Ge4 S1 Sn2 Te5 (No. 156) by TASK => directional harmonic mean hole mass ⟨1/m<sub>h</sub>*⟩⁻¹ 0.083 m_0
Ir1 Ti2 (No. 227), +2.4% biaxial strain parallel to (111) by mBEEF => D(E) averaged from about 0.4 eV below to about 0.4 eV above E<sub>F</sub> 1.093 states/eV per atom